Simulation summary

Formula	Symmetry	System	observed	Functional	Remark	Result
GeSi3C3Sn	P3m1	N replacing C (next to 3 Si and 1 Sn), doped with 8.33% nitrogen	-	LDA	-	DOS near E_F (about ±0.4 eV) 0.180 states/eV per atom
ZrTi5N6	P-3m1	neutral vacant Ti site (site 1 of 3), supercell size: 48 atoms	-	LDA	-	DOS near E_F (about ±0.4 eV) 0.367 states/eV per atom
(100) ordered CdS0.2Se0.8 surface	Imm2	d_slab = 6.5 Å	-	PBE	-	ionization potential 5.70 eV
W3MoSi8	P2/m	As substituting for Si (site 4 of 4), 1 in 16	-	r²SCAN+rVV10	doubtful: it includes the strain energy of another functional's geometry	energy of substitution 1.35 eV
(10-10) InGaS3 surface	R32	d_slab = 3.7 Å	-	PBE	-	ionization potential 6.29 eV
(11-20) Mg2ZnSTe2 surface	P3m1	d_slab = 4.3 Å	-	PBE	-	avg. NN distance r_NN 2.514 Å; separation of the film's two opposite outermost atomic planes 3.035 Å; closest atom–atom distance 2.290 Å
ordered Mo0.5W0.5Si2	Cmmm	-	-	LDA	doubtful	DOS near E_F (about ±0.2 eV) 0.085 states/eV per atom
α-SnO	P4/nmm	sheet, 2 layers	SnO (P4/nmm): ionisation energy 4.65 eV (film, p-type, measured in air, photoelectron spectroscopy in air)	PBE+D3(BJ)	-	ionization potential 4.52 eV